Calculated properties

At the vdW-DF3-opt2 level, the orthorhombic Pt$_5$Cu$_6$Zn(001) surface in Immm (d$_{slab}$ = 5.7 Å) shows a density of electronic states g(E) within roughly 0.2 eV on either side of the Fermi level of 0.580 states/eV per atom.

According to PET-OMAD-S (machine-learned potential), monoclinic Rb$_4$CdZnSn$_2$ in C2/m has a bulk modulus K of 13 GPa.

According to DFT (r2SCAN), Sn substituting for As (site 3 of 6) in In2GaAs3 in Pm (1 in 12) has a lattice constant a of 7.400 Å, a cell length b of 4.187 Å, a unit cell dimension c of 10.45 Å, an average bond length at the dopant site (4 nearest neighbors) of 2.708 Å and a relative change in mean atomic volume of 1.887 %.

According to hybrid DFT (HSE06), orthorhombic Rb$_2$PdBr$_2$ClI in Amm2 has a density of 3.600 g/cm^3, a mean nearest-neighbour distance of 2.724 Å, a lattice constant a of 4.617 Å, a cell length b of 11.09 Å, a unit cell dimension c of 10.80 Å and an average nearest-neighbor distance for chlorine atoms of 2.363 Å.

At the HSEsol level, Sn incorporated on the Nb sublattice in cubic Nb$_3$Mo$_5$ in Im-3m (sublattice concentration 1/12) shows a density of electronic states g(E) within roughly 0.4 eV on either side of the Fermi level of 0.546 states/eV per atom.

At the DFT-PBEsol level, substitutional I in cubic Te in Pm-3m (sublattice concentration 1/64) shows a density of electronic states g(E) within roughly 0.4 eV on either side of the Fermi level of 0.577 states/eV per atom.

According to HISS, ZrTaTiWC4 in Cm has a density of electronic states g(E) within roughly 0.4 eV on either side of the Fermi level of 0.263 states/eV per atom.

According to r²SCAN+rVV10, a neutral Pd monovacancy in monoclinic PdSnSe$_3$ in C2/m (30-atom supercell, elemental reference states) has an E$_{form}$ of 2.3 eV.